Calculated properties

Q: What does PBEsol give for β-gallium(III) oxide?
A: The shortest Ga–neighbor distance in the first coordination shell is 1.840 angstrom and the longest Ga bond length in the first coordination shell is 2.077 angstrom.

Q: What does PBEsol give for the chromium gallium arsenide Cr<sub>2</sub>GaAs [#4]?
A: The shortest Ga–neighbor distance in the first coordination shell is 2.455 angstrom and the longest Ga bond length in the first coordination shell is 3.019 angstrom.

Task: estimate the PBEsol result for the zinc gallium aluminum oxide Zn<sub>2</sub>GaAl<sub>3</sub>O<sub>8</sub> [#8].
Answer: shortest Ga–neighbor distance in the first coordination shell 1.814 angstrom and longest Ga bond length in the first coordination shell 2.042 angstrom

Task: estimate the PBEsol result for Y<sub>2</sub>ScGaAlN<sub>5</sub> [#8].
Answer: shortest Ga–neighbor distance in the first coordination shell 1.969 angstrom and longest Ga bond length in the first coordination shell 2.208 angstrom

Q: What does r2SCAN give for the gallium aluminum arsenide Ga<sub>5</sub>AlAs<sub>6</sub> [#8]?
A: The shortest Ga–neighbor distance in the first coordination shell is 2.448 angstrom and the longest Ga bond length in the first coordination shell is 2.465 angstrom.

Task: estimate the PBE result for Ga<sub>3</sub>PAs<sub>2</sub> [#8].
Answer: shortest Ga–neighbor distance in the first coordination shell 2.390 angstrom and longest Ga bond length in the first coordination shell 2.498 angstrom

Q: What does PBE give for In<sub>3</sub>GaP<sub>2</sub>As<sub>2</sub> [#8]?
A: The shortest Ga–neighbor distance in the first coordination shell is 2.440 angstrom and the longest Ga bond length in the first coordination shell is 2.494 angstrom.

Q: What does PBE give for ordered Ga<sub>1.5</sub>Al<sub>0.5</sub>O<sub>3</sub> [#8]?
A: The shortest Ga–neighbor distance in the first coordination shell is 1.855 angstrom and the longest Ga bond length in the first coordination shell is 2.097 angstrom.